RhSi (Pnma), Cd solute, chemical potentials bounded by the elemental phases or spontaneous vacancy formation, competing compounds not considered by PBEsol on r2SCAN geometries (remark: the same calculation in r2SCAN missed its lab check) -> equilibrium activation energy of diffusion by Si vacancies, from its most stable site (Rh-rich) 2.24 eV, equilibrium activation energy of diffusion by Si vacancies, from its most stable site (Si-rich) 5.72 eV